DFT results

Formula  System  Method  Remark  Result
bare (0001)-oriented ruthenium surface  ordered monolayer of the thiol C2H6S (R-SH → RS* + ½ H2, R = ethyl), 4.54 molecules per nm², 2 per cell  rev-vdW-DF2  -  mean number of bonds to the surface 3 per molecule; mean bond length from the molecule's S to the surface's Ru 2.32 Å
bare (100)-oriented copper surface  ordered monolayer of the carboxylic acid C3H6O2 (R-COOH → RCOO* + ½ H2, R = ethyl), 5.26 molecules per nm², 2 per cell  rev-vdW-DF2  -  mean number of bonds to the surface 2.5 per molecule; mean bond length from the molecule's O to the surface's Cu 2.03 Å
bare m-WO$_{3}$(001) surface  ordered monolayer of the carboxylic acid C3H6O2 (R-COOH → RCOO* + H*, R = ethyl, H* on a surface anion), 3.69 molecules per nm², 2 per cell  rev-vdW-DF2  protons moved, so the layer isn't quite the equation's product  mean number of bonds to the surface 1 per molecule; mean bond length from the molecule's O to the surface's W 2.23 Å
clean α-Al$_{2}$O$_{3}$(0001) surface  ordered monolayer of the thiol C2H6S (R-SH → RS* + H*, R = ethyl, H* on a surface anion), 5.11 molecules per nm², 1 per cell  rev-vdW-DF2  -  mean number of bonds to the surface 1 per molecule; bond length from the molecule's S to the surface's Al 2.22 Å
bare (100) surface of TiN  ordered monolayer of the phosphonic acid C12H11O3P (R-PO(OH)2 → RPO3H* + ½ H2, R = biphenyl-4-yl), 4.48 molecules per nm², 2 per cell  rev-vdW-DF2  -  mean number of bonds to the surface 2 per molecule; mean bond length from the molecule's O to the surface's Ti 2.07 Å